| crystal | case | functional | remark | result |
|---|---|---|---|---|
| 6-atom tungsten cluster on the bare (0001) face of β-Si₃N₄ | - | r2SCAN+rVV10 | the surface is metastable, as it has a lower form; this method missed its lab check; reactions weren't searched for, so a lower one may exist | energy of the surface-bond-breaking configuration relative to the lowest-energy intact configuration -0.22 eV |
| polar Pca2₁ Hf₀.₅Zr₀.₅O₂ with cation-site V and anion-site N fractions of 12.5% and 6.25% respectively | zero stress, one Hf₁₄Zr₁₄V₄O₆₀N₄ special quasirandom structure (SQS) | r2SCAN+rVV10 | - | ECN of V 4.0; mean V bond length 1.812 Å; ECN of Hf 6.4; mean Hf bond length 2.120 Å; ECN of Zr 6.3; mean Zr bond length 2.128 Å |